Formula; System; Functional; Remark; Result
gas-phase reaction IrCp(CO)(PH3) → IrCp(CO) + PH3; -; PBE0-D3(BJ); "not checked against measurements; a ground state's spin is unsure"; "bond dissociation enthalpy at 298 K 248.0 kJ/mol; reaction entropy at 298 K and 1 bar 167 J/(mol K)"
gas-phase reaction GeCl4(NCMe) → GeCl4 + MeCN; NCMe: acetonitrile; PBE0-D3(BJ); "not checked against measurements; a ligand is only loosely held"; "bond dissociation enthalpy at 298 K 8.1 kJ/mol; reaction entropy at 298 K and 1 bar 102 J/(mol K)"
gas-phase reaction SnCl(OiPr)3 → Sn(OiPr)3 + Cl; -; r²SCAN-D4//PBE0-D3(BJ); -; bond dissociation enthalpy at 298 K 358.8 kJ/mol
gas-phase reaction SiH3(NEt2) → SiH2(NEt2) + H; -; r²SCAN-D4//PBE0-D3(BJ); -; bond dissociation enthalpy at 298 K 350.5 kJ/mol
gas-phase reaction P(OH)3 → P(OH)2 + OH; -; r²SCAN-D4//PBE0-D3(BJ); not checked against measurements; bond dissociation enthalpy at 298 K 423.0 kJ/mol
gas-phase reaction Sr(tfac)2 → Sr(tfac) + tfac; tfac: trifluoroacetylacetonato; ωB97M-V//PBE0-D3(BJ); not checked against measurements; "bond dissociation enthalpy at 298 K 515.4 kJ/mol; Gibbs energy of reaction at 298 K and 1 bar 456 kJ/mol; Gibbs energy of reaction at 500 K and 1 bar 413 kJ/mol; Gibbs energy of reaction at 700 K and 1 bar 369 kJ/mol"
gas-phase reaction Li(OEt) → Li + OEt; -; ωB97M-V//PBE0-D3(BJ); not checked against measurements; "bond dissociation enthalpy at 298 K 373.4 kJ/mol; Gibbs energy of reaction at 298 K and 1 bar 336 kJ/mol; Gibbs energy of reaction at 500 K and 1 bar 310 kJ/mol; Gibbs energy of reaction at 700 K and 1 bar 284 kJ/mol"
gas-phase reaction MoCl5(NCMe) → MoCl5 + MeCN; NCMe: acetonitrile; PBE0-D3(BJ); this method missed its lab check; "bond dissociation enthalpy at 298 K 61.6 kJ/mol; reaction entropy at 298 K and 1 bar 149 J/(mol K)"
gas-phase reaction PH3 → PH2 + H; -; PBE0-D3(BJ); -; "bond dissociation enthalpy at 298 K 332.5 kJ/mol; reaction entropy at 298 K and 1 bar 117 J/(mol K)"
the gas-phase reaction Zr(SiH3)(NMe2)3 → Zr(SiH3)(NMe2)2 + NMe2; -; CCSD(T)//PBE0-D3(BJ); not checked against measurements; bond dissociation enthalpy at 298 K 403.6 kJ/mol
gas-phase reaction GeH2I2 → GeHI2 + H; -; PBE0-D3(BJ); -; "bond dissociation enthalpy at 298 K 303.5 kJ/mol; reaction entropy at 298 K and 1 bar 124 J/(mol K)"
gas-phase reaction Hf(NHMe)(NMe2)3 → Hf(NMe2)3 + NHMe; -; r²SCAN-D4//PBE0-D3(BJ); not checked against measurements; bond dissociation enthalpy at 298 K 385.2 kJ/mol
the gas-phase reaction AsH2(NHtBu) → AsH2 + NHtBu; -; CCSD(T)//PBE0-D3(BJ); not checked against measurements; bond dissociation enthalpy at 298 K 248.0 kJ/mol
the gas-phase reaction Mo(CO)5(PMe3) → Mo(CO)4(PMe3) + CO; -; ωB97M(2)//PBE0-D3(BJ); this method missed its lab check; bond dissociation enthalpy at 298 K 171.3 kJ/mol
gas-phase reaction LiF → Li + F; -; r²SCAN-D4//PBE0-D3(BJ); not checked against measurements; bond dissociation enthalpy at 298 K 557.5 kJ/mol
gas-phase reaction Rh(MeCp)(CO)2 → Rh(CO)2 + MeCp; -; r²SCAN-D4//PBE0-D3(BJ); not checked against measurements; bond dissociation enthalpy at 298 K 356.2 kJ/mol